First-principles data

When the Cr_Si defect in beta-SiC (3C polytype, charge 0, spin 1, about Td symmetry, nucleus: Cr with 4 C at 1.95 Å, part of the defect and with the most spin) is calculated with r2SCAN on HSE06 geometries, the ∫(ρ↑ − ρ↓) dV over the atom's Voronoi cell is 2.069 electrons. We ran HSE06 on Mo on Sn's site in rutile SnO2 [P42/mnm] (charge 0, spin 1, about C2h symmetry, nucleus: Mo with 6 O at 2.01 to 2.06 Å, part of the defect and with the most spin) and found that its ∫(ρ↑ − ρ↓) dV over the atom's Voronoi cell is 1.619 electrons, its s-projected spin magnetization within the atom's PAW sphere is 0.008 electrons, its p-projected spin magnetization within the atom's PAW sphere is -0.001 electrons, its integrated d spin density inside the atomic PAW sphere is 1.490 electrons and its f-orbital spin population in the atom's PAW sphere is 0.002 electrons. We ran DD-PBE0 on HSE06 geometries on the Ge_Y–N_O pair in bixbyite Y₂O₃ (charge +3, spin 1/2, on the Y site with 6 O at a mean 2.28 Å, about C1 symmetry, nucleus: Y with 5 O at 2.16 to 2.28 Å, 3.27 Å from the atom with the most spin) and found that its ∫(ρ↑ − ρ↓) dV over the atom's Voronoi cell is 0.003 electrons. We ran DD-PBE0 on HSE06 geometries on the C_O–Ge_Al pair in sapphire (Al₂O₃) (charge +1, spin 1, about C1 symmetry, nucleus: Al with 5 O at 1.79 to 1.99 Å and 1 C at 2.19 Å, 2.19 Å from the atom with the most spin) and found that its ∫(ρ↑ − ρ↓) dV over the atom's Voronoi cell is 0.065 electrons. When the C_O–W_Hf pair in monoclinic HfO₂ (charge -1, spin 1/2, on the O site with 4 Hf at a mean 2.20 Å, about C1 symmetry, nucleus: W with 1 C at 1.85 Å and 6 O at 2.00 to 2.71 Å, part of the defect and with the most spin) is calculated with PBEsol on HSE06 geometries, the ∫(ρ↑ − ρ↓) dV over the atom's Voronoi cell is 0.718 electrons. When the Ga_Ti–Hᵢ pair in rutile TiO₂ (charge -1, spin 1/2, about C1 symmetry, nucleus: O with 3 Ti at 1.86 to 2.04 Å, 2.04 Å from the atom with the most spin) is calculated with r2SCAN on HSE06 geometries, the ∫(ρ↑ − ρ↓) dV over the atom's Voronoi cell is 0.010 electrons. When the Si_As–Si_As pair in GaAs (gallium arsenide) (charge -1, spin 1/2, about C2v symmetry, nucleus: Ga with 1 Si at 2.41 Å and 3 As at 2.46 to 2.49 Å, 2.41 Å from the atom with the most spin, mean of 2 alike) is calculated with HSE06 (remark: probably depends on the cell's size), the ∫(ρ↑ − ρ↓) dV over the atom's Voronoi cell is 0.042 electrons, the s-projected spin magnetization within the atom's PAW sphere is 0.004 electrons, the p-projected spin magnetization within the atom's PAW sphere is 0.034 electrons and the integrated d spin density inside the atomic PAW sphere is 0.007 electrons. We ran PBEsol on HSE06 geometries on the Te_O defect in baddeleyite (ZrO₂) (charge +1, spin 1/2, on the O site with 3 Zr at a mean 2.09 Å, about C1 symmetry, nucleus: Zr with 6 O at 2.04 to 2.31 Å and 1 Te at 2.71 Å, 2.71 Å from the atom with the most spin) (remark: this charge is never the stable one) and found that its ∫(ρ↑ − ρ↓) dV over the atom's Voronoi cell is 0.119 electrons.